{"formula": "Co-Al compound CoAl", "sg": "Pm-3m", "case": "in biaxial tension in (100), equal strains in the plane, free along its normal", "xc": "DFT-r2SCAN", "remark": "run without spin, though a magnetic state lies lower at the highest stress; past the first instability in r2SCAN", "separation r(Co–Co) of the neighboring atoms pulled apart most when biaxially strained by 6% [Å]": 2.989, "separation r(Co–Co) of the neighboring atoms pulled apart most when biaxially strained by 8% [Å]": 3.045, "separation r(Co–Co) of the neighboring atoms pulled apart most when biaxially strained by 10% [Å]": 3.102, "separation r(Co–Co) of the neighboring atoms pulled apart most when biaxially strained by 12% [Å]": 3.158, "separation r(Co–Co) of the neighboring atoms pulled apart most when biaxially strained by 14% [Å]": 3.215, "separation r(Co–Co) of the neighboring atoms pulled apart most when biaxially strained by 16% [Å]": 3.271}